First-principles data

La2Rh4NiPdB2 (space group No. 139), +3% strain along the [001] axis, no transverse cell relaxation by r2SCAN+rVV10+SOC → DOS within ~0.2 eV of E_F 0.200 states/eV per atom, strain energy per atom 11.07 meV per atom, uniaxial stress σ (positive in tension) 7.506 GPa